First-principles data

DyNiBi [F-43m], (111) surface, ending in Dy over Ni / r²SCAN / work function 3.1 eV
Cu4Ti3 [#139] / r²SCAN / magnetic moment 0.0 μB per atom